Calculated properties

cristobalite-like GeSe2 (space group I-42d), Er on Ge's site / HSE06 / nearest-neighbour Er–Se distance, charge state +1: 2.68 angstrom / Er off-site displacement, q = +1: 1.90 angstrom / nearest-neighbour Er–Se distance, charge state -1: 2.69 angstrom / Er off-site displacement, q = -1: 0.02 angstrom